[HSE06] O interstitial near the SiO2/4H-SiC(11-20) interface, 0.0 Å from interface 1 in a-SiO2, bonded to 3 Si for q = +2 and to 2 Si for q = -2 (remark: one site in one model; a metastable level; includes a wider rearrangement of the stack; the defect moves or rebonds away from this site; its depth differs with its charge; this method missed its lab check; includes rebonding): vertical +1-to-0 level measured from the valence band maximum of 4H-SiC = 3.30 eV, relaxation energy after the vertical transition from charge +1 to 0 = 2.59 eV, mass-weighted distortion ΔQ (+1/0) = 13.1 amu^½ Å